Computed values

Calculations on the β-Ga1.75Al0.25O3/β-Ga0.75Al1.25O3 interface grown on β-Al0.5Ga1.5O3(001) with a dielectric-dependent hybrid+SOC yield a conduction band step from the first layer to the second layer of 0.960 eV, a calculated bandgap of the first layer of 5.348 eV and a calculated bandgap of the second layer of 6.495 eV.
With a dielectric-dependent hybrid+SOC, we obtain for the KNbO3/KNb0.25Ta0.75O3 interface grown on KNbO3(001) (remark: this method failed a lab check: barrier for electrons) a conduction band step from the first layer to the second layer of 0.397 eV.
Calculations on the Ga0.875Al0.125As/AlSb0.125As0.875 interface grown on GaAs(001) with HSE06+SOC yield a conduction band step from the first layer to the second layer of -0.030 eV, a valence band step from the second layer to the first layer of 0.215 eV, a calculated bandgap of the first layer of 1.439 eV and a calculated bandgap of the second layer of 1.624 eV.
Calculations on the Ge/GaAs interface grown on ZnSe(110) with HSE06+SOC (remark: this method failed a lab check: barrier for electrons) yield a conduction band step from the first layer to the second layer of 0.015 eV. As measured, the interface of GaAs with Ge has a conduction band offset of 0.15 eV (in size, 298 K, non-degenerate p-type Ge on non-degenerate GaAs, approximate, derived from built-in voltages).